compound	symmetry	case	method	result
CsSbCl6	R-3	-1.2% biaxial strain in the (0001) plane	r²SCAN+D3(BJ)-ATM	static permittivity 5.4
SiCN<sub>2</sub>	Pmn2<sub>1</sub>	biaxially strained by +1% in the (001) plane	r2SCAN	volume 9.0 Å³/atom
IrAl2	Fm-3m	-	HSE06	computed band gap 0.00 eV
YIn<sub>3</sub>O<sub>6</sub>	R3	-	r2SCAN	lowest optical phonon at the zone centre (negative if imaginary) 133.7 cm⁻¹; mean electronic relative permittivity 4.247; long-wavelength refractive index (mean over directions) 2.061; birefringence (extraordinary less ordinary index) -0.059
MgRh<sub>5</sub>	P-62m	-	PBEsol	volume 13.9 Å³/atom
KNaAu<sub>2</sub>Te<sub>2</sub>	Amm2	-	r2SCAN	volume 33.2 Å³/atom
Y<sub>3</sub>CuNi<sub>2</sub>	P4/mmm	-	PBEsol	bulk modulus 88 GPa
Ag<sub>2</sub>MgGeTe<sub>4</sub>	I-4	-	AM05	energy of formation -0.23 eV/atom